ThSiTe (Cmmm, no. 65) by r2SCAN+rVV10, harmonic -> lowest zone-center optical phonon frequency from r2SCAN (imaginary modes shown as negative) -152 1/cm, highest Γ-point phonon frequency without LO-TO splitting (r2SCAN) 312 1/cm, lowest wavenumber of the cell-doubling phonons calculated with r2SCAN (negative if imaginary) -152 1/cm, most negative phonon frequency with r2SCAN+rVV10 (imaginary shown as negative, 0 if no mode is imaginary) -152 1/cm, maximum phonon frequency (r2SCAN) 316 1/cm
LaIn3O6 (R-3, no. 148) by DFT-HSE06 -> calculated minimum direct energy gap 4.00 eV, density 6.25 g/cc, ΔE vs. competing phases 60 meV per atom
sulfur dioxide (SO2) (Aea2, no. 41) by an optimally tuned hybrid -> calculated energy gap 6.36 eV
Na3Sb2Br9 (C2, no. 5) by r2SCAN+rVV10 -> volume 31.6 Å³/atom
BaMgNi4P4 (P4/mmm, no. 123) by DFT-r2SCAN -> solar absorptance αs (flat surface) 45 %, localised surface plasmon Q factor (−ε1/ε2) for 800 nm light 0.83, reflectance at 800 nm 62 %, visible light transmittance of a film 10 nm thick 50 %, reflectivity difference ΔR between polarisations at λ = 800 nm 13 points
Ba2SrW2O9 (P-1, no. 2) by DFT-PBEsol -> total magnetic moment per atom 0.00 μ_B/atom
TiTc2Al (Fm-3m) by DFT-r2SCAN -> density 7.83 g/cc, ΔE vs. competing phases 113 meV per atom, E_coh per atom 5.61 eV per atom, Fermi-level density of states 1.19 per eV per atom
Li4RhGe (Immm, no. 71) by DFT-r2SCAN -> ρph(300 K) along the most conductive axis 8.47 uOhm cm
TlAg2AlTe4 (I-4, no. 82) by DFT-HSE06 -> calculated minimum direct energy gap 0.91 eV
LuPaO4 (P4/mmm, no. 123) by HSE06 with spin-orbit coupling -> difference between the minimum direct gap and the fundamental gap (HSE06+SOC) 0.25 eV
Pb3Nb6Si4O26 (P31m, no. 157) by DFT-r2SCAN -> total magnetic moment per atom 0.00 μ_B/atom
ZnAlAsSe (Pmm2) by DFT-HSE06 -> calculated energy gap 1.85 eV
Sc5Si3 (P63/mcm, no. 193) by DFT-r2SCAN -> calculated energy gap 0.00 eV [measured: band gap = 0 eV (metallic, no gap)]
Bi2Te3-type In2Te3 (R-3m) by DFT-r2SCAN -> transport spin polarisation Pt (negative for minority spin) 0.0 %, lowest Drude plasma frequency in any crystal direction 2.46 eV, ωp (maximum over directions) 3.35 eV, resistivity × mean free path (ρλ) 44.1 10⁻¹⁶ Ω m², ρλ along the best axis 30.0 10⁻¹⁶ Ω m², ρλ along the worst axis 57.7 10⁻¹⁶ Ω m²
Cs3BiF6 (Fm-3m) by DFT-HSE06 -> volume 26.3 Å³/atom
Th2N2Te (I4/mmm, no. 139) by DFT-HSE06 -> calculated minimum direct energy gap 2.38 eV
Ta2Cd6SnC (R-3m, no. 166), wavelength: 532, thickness: 10 by DFT-PBEsol -> plasma energy (minimum over polarisation directions) 4.96 eV, intermediate principal plasma energy normalized to the largest 1, reflectance at 532 nm 81 %, localised surface plasmon Q factor (−ε1/ε2) for 532 nm light 1.58, perceptual lightness L* 92, CIELAB red–green component -3
silver selenate (Ag2SeO4) (Fddd, no. 70) by DFT-HSE06 -> ΔHf -0.49 eV per atom [measured: formation enthalpy = -396.22 kJ/mol (298 K)]
Lu2NiSn6 (Cmmm, no. 65) by DFT-r2SCAN -> photon-energy span of the hyperbolic band 0.00 eV, CIE 1976 a,b chroma 3, perceptual lightness L* 81, CIELAB red–green component 1, b* value 3, plasma energy (minimum over polarisation directions) 2.99 eV
TlCuHfSe3 (Cmcm, no. 63) by r2SCAN+rVV10 -> minimum optical vibrational frequency 32 1/cm, highest Γ-point phonon frequency including LO–TO splitting 223 1/cm, in-phase vibration frequency of Tl and its periodic replicas 45 1/cm
LiCrF4 (Cmmm) by DFT-r2SCAN (remark: the magnetic order is undecided) -> largest atomic magnetic moment 2.37 μ_B, saturation magnetic polarisation Js 0.55 T, ferromagnetic stabilization energy relative to the lowest competing magnetic order 0.0 meV per magnetic atom
thorium digermanide (ThGe2) (Cmcm, no. 63) by DFT-r2SCAN -> total magnetic moment per atom 0.00 μ_B/atom
Li2ZrBi2 (P-3m1, no. 164) by r2SCAN+rVV10 -> volume 24.3 Å³/atom
Pd2Hg (I4/mmm, no. 139) by r2SCAN+rVV10 -> density 13.98 g/cc, E_coh per atom 3.40 eV per atom, Fermi-level density of states 0.30 per eV per atom